Simulation summary

At the r2SCAN with semicore states level, an In atom (bonded to 5 O at 2.05 to 2.22 Å) in amorphous InZnO_x (In/Zn = 5/1) (pristine, quenched model 7) (remark: such values missed their lab check, which had only other elements; a learned potential made the glass) shows a ¹¹⁵In nuclear quadrupole coupling constant (C_Q) of -236 MHz.